We ran LAK on r2SCAN geometries on a Ga atom (bonded to 4 O; 3.80 Å from the defect) at an O vacancy (charge +2; the missing O was bonded to 1 In and 2 Ga; nearest metals Ga at 2.0 Å, In at 2.4 Å, Ga at 2.5 Å, Ga at 3.4 Å and Ga at 3.7 Å) in amorphous In-Ga oxide (In:Ga = 1:5) (remark: such values missed their lab check; a learned potential made the glass; the structure isn't a minimum in HSE06; includes a lasting rearrangement of the glass) and found that its C_Q (e²qQ/h) of ⁷¹Ga is 28.0 MHz.
When an O atom (bonded to 1 In, 1 Ga and 1 Zn; 3.60 Å from the defect) at an O vacancy holding two H (charge +2; as one H on metal and a hydroxyl; the missing O was bonded to 1 Ga and 2 Zn; nearest metals Ga at 2.1 Å, Zn at 2.2 Å, Zn at 2.5 Å, Zn at 3.3 Å and Ga at 3.9 Å) in InGaZnO4 in a low-density amorphous state at 5.53 g/cm³ is calculated with HSE06 on r2SCAN geometries (remark: such values missed their lab check; a learned potential made the glass), the ¹⁷O quadrupolar coupling constant C_Q is 5.81 MHz.
We ran one-shot HSE06 on r2SCAN+rVV10 orbitals and geometries on a substrate-free film of 8 cation planes cut parallel to (100) from a halite-type MgO crystal (Fm-3m) (2×2 cell, with 1 × (O replaced by 2 Cl) on each face per 35 Å² cell) (remark: not checked against measurements; the k-mesh can miss a band edge) and found that its electron affinity from the bulk CBM, averaged over both surfaces is 2.79 eV.
We ran DFT-r2SCAN on a Ga atom (bonded to 6 O; 2.38 Å from the defect) at interstitial H (charge -1; as a hydroxyl; nearest metals Ga at 2.4 Å, Zn at 2.6 Å, In at 2.7 Å, Ga at 2.8 Å and In at 2.9 Å) in amorphous 3:2:1 indium-gallium-zinc oxide (remark: such values missed their lab check; a learned potential made the glass; it may ionize in a larger cell; metals trap two of the electrons, and in HSE06 such forms are almost never as stable as charge +1) and found that its C_Q (e²qQ/h) of ⁷¹Ga is 11.6 MHz and its quadrupole asymmetry parameter η is 0.40.
We ran DFT-HSE06 on an O vacancy in amorphous In-Ga-Zn oxide (In:Ga:Zn = 3:1:2) (168-atom sample no. 1) (remark: a learned potential made the glass; not checked against measurements; the RPA puts such levels lower in energy; corrected for the glass's own relaxation) and found that its energy separation E_C − E_T for the +2/0 transition between the lowest-energy sites of the two charge states is -0.66 eV.
We ran r2SCAN-D4//ωB97X-D3(BJ) on the gas-phase dissociative ionization e⁻ + c-C4H3F5 → C4H3F4 (SMILES F[C]1CC(F)C1(F)F) + F⁺ + 2 e⁻ (parent molecule: 1,1,2,2,3-pentafluorocyclobutane) and found that its thermochemical threshold at 0 K is 22.43 eV.
We ran transition-state theory on rev-vdW-DF2//r2SCAN+rVV10 on the reaction O-H* + MoO2Cl2 → O-MoO2Cl* + HCl at a full inhibitor layer of acetylacetone (enol) (bound by Hacac + OH* → C5H7O2* + H2O; 3.0 per nm²), less one molecule per cell, on hydroxylated m-ZrO2(-111) surface (4.5 bridging OH/nm²) (supercell area 1.33 nm², p_gas = 10 Pa) (remark: not checked against measurements; from a constrained structure, not a true saddle; the reference layer relaxed to a lower form; with estimated vibrations) and found that its base-10 logarithm of the per-site net rate in s⁻¹ at 250 °C, assuming no competing reactions is 4.2, its base-10 logarithm of the per-site net rate in s⁻¹ at 400 °C, assuming no competing reactions is 4.2 and its base-10 logarithm of the per-site net rate in s⁻¹ at 550 °C, assuming no competing reactions is 4.1.
We ran RPBE//rev-vdW-DF2 on the reaction Ir(C2H5)(CO)3* → Ir(CO)3* + C2H5* on Al/Ir-terminated IrAl(110) (remark: this method puts whole depositions too far uphill) and found that its reaction energy with each species adsorbed separately is -0.18 eV.
We ran ωB97M-V//ωB97X-D3(BJ) on the gas-phase dissociation dmap⁻ → (CH3)2NCH2CHCH3⁻ + O (parent molecule: 1-dimethylamino-2-propoxyl radical) (remark: not checked against measurements) and found that its reaction energy for dissociation at 0 K is 5.80 eV.
We ran ωB97M-V//r2SCAN+rVV10 on the reaction Ca* + F* + Sn(acac)2(g) → Ca(acac)* + SnF(acac)(g) at a top Ca atom (originally bonded to 7 F) on CaF2(111) facet (A = 1.52 nm² per surface cell) (remark: not checked against measurements) and found that its ΔE_uptake of the ligand is 0.28 eV.
We ran DFT-PBEsol on the band of the antisymmetric Si-C stretch of CH3 bonded to Si (mixed with the skeletal bend at Si bonded to two C, Cl and O; rock of CH3 bonded to Si; one mode per cell) at the reacting site after the step O-H* + SiMe3Cl → O-SiMe2Cl* + CH4 on amorphous SiO2 with 4.1 OH per nm² (1.5 nm² cell) (remark: one small patch, and a learned potential made the glass; the product may have lower forms) and found that its mean internuclear distance r of the bonds taking part in the stretch is 1.848 Å.
We ran r2SCAN + harmonic transition-state theory on an N(Si)2 dangling-bond defect near the interfaces of Si3N4 with the polar faces of GaN (2.4 Å into the amorphous Si3N4 from interface 2, the N face, (000-1), of GaN against Si3N4, total charge 0, reaction: N-H + H′2 → N-H′ + HH′) (remark: one path at one site in one model; an end point may not be fully relaxed; more than one step, with one saddle converged; only H's modes are counted; no tunnelling; not checked against measurements) and found that its hydrogen/deuterium rate ratio of the back reaction at 125 °C is 2.1 and its hydrogen/deuterium rate ratio of the back reaction at 400 °C is 2.0.
We ran optB88-vdW//rev-vdW-DF2 on C6H6 adsorbed at the Ru/Si-terminated (110) face of CsCl-type RuSi (remark: the same calculation in rev-vdW-DF2 missed its lab check on binding energies) and found that its ΔG_ads (harmonic approximation, 200 °C, 10 Pa) is 0.61 eV, its ΔG_ads (harmonic approximation, 300 °C, 10 Pa) is 0.86 eV and its ΔG_ads (harmonic approximation, 400 °C, 10 Pa) is 1.11 eV.
We ran LAK + Boltzmann transport with a constant mean free path on Pb2P3O10 (space group Cm) (r2SCAN structure, axes c < a < b) (remark: the same calculation in r2SCAN missed its lab check; so anisotropic that a polycrystal's value can lie far from the mean) and found that its Hall carrier density at 295 K from the absolute value of the average Hall coefficient is 1.21 ×10²² cm⁻³ and its Hall mobility at 295 K divided by the mean free path in nm is 1.18 cm² V⁻¹ s⁻¹.
We ran transition-state theory on rev-vdW-DF2//r2SCAN+rVV10 on the reaction Si (adatom) + Ge (top layer) → Si (top layer) + Ge (adatom) (an adatom's exchange into the top layer) on clean Si(001)-2×1 terminated by a monolayer of Ge (lateral cell area of 2.36 nm²) (remark: not checked against measurements) and found that its decadic logarithm of the kinetic constant for passing over the barrier, k in s⁻¹, at 400 °C is 7.2, its decadic logarithm of the kinetic constant for passing over the barrier, k in s⁻¹, at 600 °C is 8.6, its decadic logarithm of the kinetic constant for passing over the barrier, k in s⁻¹, at 800 °C is 9.4 and its decadic logarithm of the kinetic constant for passing over the barrier, k in s⁻¹, at 1000 °C is 10.0.
We ran r2SCAN+rVV10 on an O atom (bonded to P, and to Hf of the surface) of intact adsorbed BuPO3H2 on hydroxylated monoclinic HfO2(-111), with 2.3 terminal OH and 2.3 bridging OH per nm² (coverage 0.76 per nm²) (remark: at best metastable, as a reacted form is lower) and found that its O–P bond length is 1.51 Å, its length of the O-Hf bond to the substrate is 2.11 Å and its height above the topmost non-hydrogen atom of the adsorbate-free surface is 0.3 Å.